Compound & Space group & Case & Theory & Remark & Electron affinity [eV] \\
\hline
ordered W$_{0.5}$Mo$_{0.5}$S$_{0.5}$Se$_{1.5}$ & P2$_1$/m & nanosheet, 2 layers & LDA & - & 3.99 \\
ordered Mg$_{0.25}$Cd$_{0.25}$Zn$_{0.5}$Te (11$\bar{2}$0) & P3m1 & 4.4 Å film & HSE06 & - & 2.84 \\
Mo$_4$S$_8$Se$_2$Ti & - & nanosheet & r2SCAN & doubtful & 5.79 \\
Cs2SeF4Cl2 & I4/m & (101) surface, 5.8 Å film & PBEsol & - & 2.89 \\
6H-lead(II) iodide & - & nanosheet, 2 layers & r2SCAN+D3(BJ) & - & 3.74 \\
SrHF & P4/nmm & (100) surface, 14.3 Å film & r2SCAN & - & 0.60 \\
AsLiSSe (010) & Cm & 13.2 Å film & LDA & - & 4.78 \\
beta-sodium azide (10$\bar{1}$0) & - & 5.3 Å film & rMS-RPBEl & - & 1.96 \\